Calculated properties

## Cs$_{2}$ZrP$_{2}$ (space group Ibam)
HSE06 hybrid DFT results
computed E$_{g}$: 1.30 eV

## ScAuGa (space group P$\bar{6}$2m)
r2SCAN meta-GGA results
Sc 3d projected DOS at the Fermi level (states/eV per Sc atom): 0.35
Au 5d projected DOS at the Fermi level (states/eV per Au atom): 0.047
Ga 4s projected DOS at the Fermi level (states/eV per Ga atom): 0.022
Ga 4p projected DOS at the Fermi level (states/eV per Ga atom): 0.14

## CaNiSb (space group I4$_{1}$md)
r2SCAN meta-GGA results
plasma energy ħω_p: 3.70 eV
RMS Fermi velocity: 5.08 ×10⁵ m/s
product of electrical resistivity ρ and carrier mean free path λ: 18.7 ×10⁻¹⁶ Ω m²
lowest Drude plasma frequency: 3.68 eV
largest principal value of ω$_{p}$: 3.75 eV
ρλ product along the best axis: 17.7 ×10⁻¹⁶ Ω m²

## Mg2Zn6Ga (space group P-3m1)
r2SCAN meta-GGA results
computed E$_{g}$: 0.00 eV